Crystal  Space group  Theory  Result  lab value
F1 O4 P1 U1  Pnma  HSE06 hybrid DFT  sizes of the largest moments within atomic spheres (U) 1.70 μB  -
Fe2 Mg1 Pt9  P4/mmm  r2SCAN meta-GGA  sizes of spin moments (with spin-orbit coupling, Fe) 3.57 μB  -
Ni2 Pd4 Pt3  C2/m  r2SCAN meta-GGA  states at the Fermi level 0.89 per eV per atom  -
Al1 Nb2 Pt9  P4/mmm  r2SCAN meta-GGA  nearest neighbours (Nb–Pt) 2.75 Å; nearest neighbours (Pt–Al) 2.79 Å; nearest neighbours (Pt–Pt) 2.79 Å  -
C$_{28}$H$_{22}$Ag$_{2}$Cl$_{2}$O$_{8}$  P-1  r²SCAN+rVV10  elastic constant (C24) -0.3 GPa; elastic constant (C25) -2.6 GPa; elastic constant (C26) -0.9 GPa; elastic constant (C34) -0.2 GPa; elastic constant (C35) 2.7 GPa; elastic constant (C36) -0.8 GPa  -
C1 Nb1 Sn1 Ti1  P-3m1  r2SCAN meta-GGA  plasma frequency 4.64 eV; rms Fermi velocity 5.32 ×10⁵ m/s; resistivity times mean free path 13.1 ×10⁻¹⁶ Ω m²; lowest plasma frequency 2.37 eV; highest plasma frequency 5.43 eV; resistivity times mean free path along best axis 9.64 ×10⁻¹⁶ Ω m²  -
rock-salt RbBr  Fm-3m  r²SCAN+rVV10  gap slope with pressure 170 meV/GPa; calculated gap slope with log volume -2.68 eV; calculated least direct gap slope with log volume -2.68 eV; hydrostatic bulk modulus 15.7 GPa  pressure slope of the gap 179 meV/GPa (NaCl structure, from shift of lowest exciton absorption peak, up to 3 kbar, UV absorption under pressure), bulk modulus 13.016 GPa (isothermal)
Na2TlBr5  Cmcm  r²SCAN+rVV10  mean Bader charge (Na) 0.88 e; mean Bader charge (Tl) 1.15 e; mean Bader charge (Br) -0.58 e  -